Calculated properties

Within vdW-DF3-opt2, double perovskite Sr2AlTaO6 (#225) (+0.5% equibiaxial strain in (110)) is found to have an average electron effective mass of 0.84 m0.